Calculated properties

crystal & case & method & remark & spacing between cation layers 7 and 8 (counted from the polarization's positive face) [Å] \\
\hline
Pca2_1 ZrO2 (011) slab in vacuum (8 cation layers) & polar axis along c, under -3% biaxial strain, clean surfaces & r2SCAN+rVV10 & not checked against measurements; it may have no barrier to the lower form; only metastable & 1.600 \\